Simulation summary

formula; system; functional; remark; result
NH₂/NH-terminated β-Si₃N₄(0001) with 6.0 NH₂ nm⁻² and 6.0 NH nm⁻²; "surface N atom (bonded to H and Si, and to Sb of the adsorbate; accepting an H bond from N, donating an H bond to N; level with the adsorbate-free surface's top heavy atom) beside the adsorbed product of the step N-H* + Sb(OEt)3 → N-Sb(OEt)2* + EtOH, at a coverage of 0.67/nm²"; r²SCAN ΔSCF on r²SCAN+rVV10 geometries; "its lab check passed, but had no case like this; the product may have lower forms; less sure, as electrons probably drifted into a level that the hole pulls down"; "N 1s binding energy (referenced to the vacuum level of the adsorbate-free surface, calibrated to one measured line) 401.24 eV; N 1s core-level shift with respect to the substrate line 0.82 eV; N 1s final-state shift vs. the substrate line 0.06 eV"
amorphous SiO₂ after drying, with 1.4 free OH/nm² and exposed, strained Si centers; "N atom (in C2H8NSi; bonded to 2 C and Si) of reacted SiH3(NMe2) (split into C2H8NSi (on O) and H (on Si)), at a coverage of 0.69/nm²"; PBEsol ΔSCF on r²SCAN+rVV10 geometries; "its lab check passed, but had no case like this; one small patch, and a learned potential made the glass; the surface is metastable, as it has a lower form; other products may be lower"; N 1s binding energy (referenced to the vacuum level of the adsorbate-free surface, calibrated to one measured line) 404.45 eV